First-principles data

wurtzite GaN, Ca substitutional on Ga complexed with a Be interstitial (Ca_Ga–Be_i), charge +1, C1 but nearly Cs symmetry, local vibrational mode: the 5th highest of 9 found about its light atoms, in a phonon gap by r2SCAN (remark: further local modes may be missing) => squared amplitude of the normalised mass-weighted eigenvector on a nearby N atom (highest value among 3 such atoms) 0.18, fraction of the mode's kinetic energy on one N atom 1.59 Å from the defect Be atom 0.15, fraction of the mode's kinetic energy on one N atom 1.67 Å from the defect Be atom 0.15, fractional contribution of the defect's beryllium atom to the kinetic energy of the mode 0.10, fraction of the mode's kinetic energy on a nearby N atom (2nd largest contribution among 3 such atoms) 0.07, fraction of the mode's kinetic energy on one N atom 1.68 Å from the defect Be atom 0.07